DFT results

V$_{2}$CuO$_{6}$ (#2)
functional: DFT (r2SCAN)
remark: the magnetic order is undecided
net magnetic moment: 0.1 μB per atom

Pd$_{3}$Ge (#140), (101) surface
functional: DFT (r2SCAN)
adsorption energy of H by r2SCAN: -0.57 eV
adsorption energy of CO by r2SCAN: -1.746 eV
adsorption energy of H less that of CO by r2SCAN: 1.18 eV

3R-NbSe$_{2}$ (#160), scheme: MBD-FI, parts: layers
functional: HSE06+TS (on r2SCAN+rVV10's structures)
exfoliation energy in HSE06+TS: 32.0 meV/Å²

Lu5Si3N (P63/mcm)
functional: DFT (r2SCAN)
bulk modulus: 99 GPa